Calculated properties

formula	system	functional	remark	shortest distance from the molecule's Hf to an inhibitor's H [Å]	height of the precursor's Hf above the undisturbed layer's top heavy atom [Å]	net Bader charge of the adsorbed molecule [e]
hydroxylated monoclinic HfO2(-111) surface with 2.3 terminal and 2.3 bridging OH groups per nm²	tetrakis(dimethylamido)hafnium adsorbed on a full inhibitor layer of aniline (bound by aniline + OH* → C6H6N* + H2O; 4.6 per nm²), 1.31 nm² cell	r2SCAN+rVV10	-	3.01	3.7	0.01
bare copper(111)	(cyclopentadienyl)tris(dimethylamido)hafnium adsorbed on a full inhibitor layer of butyltrihydroxysilane (bound by Si(nBu)(OH)3 → SiC4H11O3* + ½ H2; 5.4 per nm²), 1.48 nm² cell	r2SCAN+rVV10	the reference layer relaxed to a lower form	3.19	3.7	0.01
bare tungsten(110)	tetrakis(dimethylamido)hafnium adsorbed on a full inhibitor layer of diethyl disulfide (bound by Et2S2 → 2 C2H5S*; 2.7 per nm²), 1.48 nm² cell	r2SCAN+rVV10	-	3.33	3.1	0.02